Computed values

| compound | space group | system | method | remark | result |
|---|---|---|---|---|---|
| Li3BrICl | Cc, monoclinic | -0.75% biaxial strain in the (100) plane | r2SCAN | - | longest center-to-vertex distance in the Li coordination polyhedron 2.771 Å; out-of-plane strain ε⊥ for the (100) orientation 0.548 % |
| MoRu3Si4 | R3, rhombohedral | - | PBEsol | without LO-TO splitting | top zone-centre optical mode 435 cm⁻¹ |
| Ag2HgSiTe4 | I-42m | - | PBEsol | - | isotropic shear modulus μ (Hill approximation) 14.82 GPa; isotropic Young's modulus in the Voigt–Reuss–Hill (VRH) scheme 40.34 GPa; C11 61.06 GPa; C12 41.23 GPa; C13 43.14 GPa; C33 58.79 GPa |
| CaCoS2O8 | C2/m, monoclinic | - | B3LYP | - | softest optical mode frequency at q = 0 (negative if unstable) 54.75 cm⁻¹ |
| LaIn2HgSi | I4mm | - | r2SCAN | - | formation energy per atom -0.31 eV atom⁻¹ |
| 1T-titanium(IV) selenide | P-3m1, trigonal | - | LDA | - | softest optical mode frequency at q = 0 (negative if unstable) 144.2 cm⁻¹ |
| LiScSTe | P3m1 | - | PBEsol | - | formation energy per atom -1.43 eV atom⁻¹ |
| Hf3TaN4 | Pmm2 | +2.25% uniaxial strain along [100] | PBEsol | - | ρ(300 K) 18.7 μΩ-cm |
| ordered GaP0.8Sb0.2 | R3m, rhombohedral | at 6 GPa | evGW0@r²SCAN | doubtful | calculated Eg^dir 1.066 eV |
| Cs2SnClBr5 | I4mm, tetragonal | - | PET-OMAD-S+D3(BJ) (machine-learned potential) | - | atomic volume 31.5 Å³ per atom |
| ZnPt2Ga | I4/mmm, tetragonal | - | WC | - | in-plane ρλ product 16.38 10⁻¹⁶ Ω m²; ρ × λ parallel to the c axis 6.810 10⁻¹⁶ Ω m² |
| ordered LiBr0.2I0.8 | I4/mmm, tetragonal | - | PET-MAD-S 1.6 (machine-learned potential) | - | formation energy per atom -1.56 eV atom⁻¹ |
| CaC4Se4 | I41/amd | - | r2SCAN | - | atomic volume 27.4 Å³ per atom |
| CaGeSi | Imma, orthorhombic | - | PET-OMAD-S (machine-learned potential) | - | isotropic shear modulus μ (Hill approximation) 19.41 GPa; isotropic Young's modulus in the Voigt–Reuss–Hill (VRH) scheme 52.54 GPa; Poisson's ratio (Hill) 0.354; polycrystalline longitudinal elastic wave velocity vl 4.612 km/s; S-wave velocity of the polycrystalline material 2.194 km/s; elastic-constant Debye temperature TD 273.8 K |
| Zn7Se5Te2 | R3m, rhombohedral | - | Stillinger-Weber (force field) | - | incompressibility 77 GPa |
| NaLuO2 | P6_3/mmc, hexagonal | at 2 GPa | N12 | - | atomic volume 12.9 Å³ per atom |